Compound  Symmetry  System  Theory  Remark  Result
RbScO2  R-3m  -  PET-OMAD-S (machine-learned potential)  -  average κL at 300 K 7.348 W m-1 K-1; κL perpendicular to c at 300 K 8.244 W m-1 K-1; lattice thermal conductivity in the c direction at 300 K 5.558 W m-1 K-1; average κL at 300 K (isotopically pure) 7.391 W m-1 K-1
ZrNi2P2  I4/mmm  +1% biaxial strain in the (100) plane, other dimensions held  DFT-HSE06  -  calculated bandgap 0.00 eV
Ta2ZrCN2  P3m1  -  DFT-r2SCAN  -  DOS near EF (about ±0.2 eV) 0.386 states/eV per atom
Nb2AuC  R-3m  +1.5% (10-10) biaxial strain  DFT-r2SCAN  -  DOS near EF (about ±0.2 eV) 0.495 states/eV per atom; mean carrier speed at the Fermi energy 4.832 10⁵ m/s; strain energy 7.031 meV per atom; mean in-plane stress σ∥ (positive = tensile) 5.115 GPa
GaInAsN  P3m1  -  DFT-HSE06  doubtful: it includes the strain energy of another functional's geometry  heat of formation 0.05 eV atom⁻¹
chalcopyrite MgSnP2  -  uniaxial [110] strain of +1.2%  BLYP  -  calculated smallest valence-to-conduction band gap at the same k-point 1.244 eV
Ba2SrAs2  P-3m1  -  DFT-PBEsol  -  Debye temperature from elastic constants 169.8 K
Cu2AlGaS2Se2  C2  -  DFT-HSE06  -  average volume per atom 20.4 Å3/atom
Ta4W2Ru3  P-3m1  -  DFT-PBEsol  -  lowest optical phonon frequency at Γ (imaginary shown as negative) 74.80 cm⁻¹; basal-plane resistivity due to electron-phonon scattering at 300 K 71.44 μΩ cm; phonon-limited resistivity along the c axis at 300 K 41.13 μΩ cm; e-ph coupling constant 0.948; electron mean free path (EMFP) at 300 K 2.060 nm
RbK3Zn2As2H2  Pm  -3.6% uniaxial strain along [001]  DFT-r2SCAN  -  strain energy 2.444 meV per atom; uniaxial tensile stress (negative in compression) -0.812 GPa
Ta3Mo3Al2C4  P-3m1  -  DFT-PBEsol  -  elastic stiffness constant C33 377.8 GPa; elastic stiffness constant C44 161.1 GPa; Poisson's ratio (Hill) 0.248; polycrystalline longitudinal sound velocity 6.440 km s⁻¹; isotropic aggregate VS 3.727 km s⁻¹; Debye temperature from elastic constants 528.9 K
HfTiN2O  I4mm  -  DFT-PBEsol  without LO-TO splitting  highest optical phonon frequency at Γ 803 cm⁻¹